trigonal Zr3SSe3Te2 [P3m1], Nb_Zr (site 3 of 3), 1 of 12 replaced
functional: optB88-vdW
remark: doubtful: it includes the strain energy of another functional's geometry
substitution energy: 2.37 eV

SrAl4O7 [C2/c], Ag substituting for Sr, 1 in 4
functional: TM
remark: doubtful: it includes the strain energy of another functional's geometry
substitution energy: 7.77 eV

tetragonal CaAg2Zn2 [I4/mmm], In_Ag, 1 of 10 replaced
functional: r²SCAN+D4+SOC
substitution energy: -0.33 eV

Hf2ZrTiSe8 [C2/m], Bi substituting for Hf, 1 in 8
functional: MACE-MPA-0+D3(BJ) (machine-learned potential)
substitution energy: 3.93 eV

Mg3Ir3ZnGa2 [P-62m], Pt substituting for Ir, 1 in 9
functional: r2SCAN
substitution energy: -0.52 eV

β-W-type Nb3In, Ga_In, 1 of 8 replaced
functional: r²SCAN+D3(BJ)
substitution energy: -0.74 eV

triclinic Sn2SiGe3 [P1], Sb_Ge (site 3 of 6), 1 of 12 replaced
functional: HSE06
remark: doubtful
substitution energy: 0.60 eV

Ba2CuO3 [Immm], Be substituting for Cu, 1 in 5
functional: HSE06
remark: doubtful: it includes the strain energy of another functional's geometry
substitution energy: -3.85 eV

tetragonal TaRh [P4/nmm], Hf_Ta, 1 of 16 replaced
functional: PET-OMat-S (machine-learned potential)
substitution energy: -0.31 eV

hexagonal La2IrGe3 [P6/mmm], Ba_La (next to 12 Ge), 1 of 8 replaced
functional: PBEsol
substitution energy: 1.14 eV

K4PtP2 [R-3m], Ba substituting for K (6-fold site), 1 in 16
functional: HSE06
remark: doubtful: a missing or small moment may come from starting with too little spin, or none
substitution energy: -1.40 eV

triclinic FeCo7Ni2 [P-1], Au_Co (next to 9 Co, 1 Fe and 2 Ni), 1 of 21 replaced
functional: SevenNet-l3i5 (machine-learned potential)
substitution energy: 0.85 eV

tetragonal Hf2AgCu [P4mm], Ni_Ag, 1 of 8 replaced
functional: SevenNet-0 (machine-learned potential)
substitution energy: -0.18 eV

monoclinic LaCr4Al8 [C2/m], Pb_Al (14-fold site), 1 of 16 replaced
functional: LDA
remark: doubtful: it includes the strain energy of another functional's geometry
substitution energy: 1.12 eV

trigonal ordered Sn0.125Ge0.75Si0.125 [P3m1], As_Ge (site 8 of 12), 1 of 36 replaced
functional: PET-OMAD-S (machine-learned potential)
substitution energy: 0.03 eV

trigonal HfMoN2 [P312], In_Mo (site 3 of 3), 1 of 9 replaced
functional: PBEsol
substitution energy: 3.39 eV